With DFT-PBE, we obtain for the Co-Cu compound CoCu (Cm) an average DOS within approximately ±0.4 eV of the Fermi level of 0.999 states/eV per atom, a near-E$_{F}$ spin polarization of -66.37 % and a largest local spin magnetic moment μ$_{spin}$ of 1.631 μB.